DFT results

formula & space group & case & measured & functional & calculated band gap [eV] \\
\hline
orthorhombic CuRbS₄Y₂ & Cmcm & - & - & r2SCANh & 1.80 \\
AlBSb2 & - & sheet & - & DFT-PBE & 0.67 \\
rhombohedral bismuth scandate & R3c & - & - & hybrid DFT (HSE06) & 4.20 \\
CdTeMoO6 & - & sheet, +1.5% biaxial strain in its plane & - & DFT (LDA) & 3.27 \\
ilmenite-type lithium metaarsenate & R-3 & under biaxial strain of -1.6% in the (0001) plane & - & HSE06@PBE & 5.89 \\
orthorhombic Au₂PPbSb & Amm2 & +1.2% [010] uniaxial strain & - & DFT-PBEsol & 0.00 \\
tetragonal O₆PbSrTi₂ & P4/mmm & - & Pb0.5Sr0.5TiO3 (alloy): optical gap = 3.55 eV (film) & HSE03 & 2.96 \\
Pb5SSe2Te2 & R3m & - & - & hybrid DFT (HSE06) & 0.81 \\